ωB97M-V//r2SCAN+rVV10 run on a-SiO₂ (4.1 OH/nm²), tetrakis(dimethylamido)titanium adsorbed on a full inhibitor layer of bis(dimethylamino)dimethylsilane (bound by SiMe2(NMe2)2 + H* → SiC4H12N* + C2H7N; 2.1 per nm²), simulation cell cross-section 1.45 nm² (remark: not checked against measurements; one patch of a glass that a learned potential made; the slab has a lower form) finished: molecular adsorption energy (negative if bound) = -0.80 eV
r2SCAN+rVV10 run on clean Cu(111), H2O adsorbed on a full inhibitor layer of HCOOH (bound by HCOOH → CHO2* + ½ H2; 6.7 per nm²), simulation cell cross-section 1.48 nm² (remark: this method missed its lab check on layers' densities and losses; includes a rearrangement of the surface) finished: molecular adsorption energy (negative if bound) = -0.71 eV
r2SCAN+rVV10 run on a-Al₂O₃ (7.2 OH/nm²), MoOCl4 adsorbed on a full inhibitor layer of acetic acid (bound by AcOH + OH* → C2H3O2* + H2O; 5.4 per nm²), simulation cell cross-section 1.11 nm² (remark: not checked against measurements; one patch of a glass that a learned potential made; the reference layer relaxed to a lower form; the slab has a lower form) finished: molecular adsorption energy (negative if bound) = -1.02 eV
rev-vdW-DF2//r2SCAN+rVV10 run on a-Si₃N₄ slab terminated by NH₂ (4.3 nm⁻²) and NH (4.3 nm⁻²), (tert-butylimido)tris(dimethylamido)tantalum adsorbed, simulation cell cross-section 1.16 nm² (remark: not checked against measurements; crowded by its periodic images; one patch of a glass that a learned potential made; the slab has a lower form) finished: molecular adsorption energy (negative if bound) = -0.98 eV